Calculations on SnCdBaO4 [Pmc21, orthorhombic] with HSE06 (remark: doubtful: it includes the strain energy of another functional's geometry) yield an excess enthalpy over a mechanical mixture of Pbam Ba2SnO4 and Pbam Cd2SnO4 of 18.21 meV atom⁻¹.
Calculations on BaCd3Sn2O8 [Pm] with HSE06 (remark: doubtful: it includes the strain energy of another functional's geometry) yield an excess enthalpy over a mechanical mixture of Pbam Ba2SnO4 and Pbam Cd2SnO4 of 29.01 meV atom⁻¹.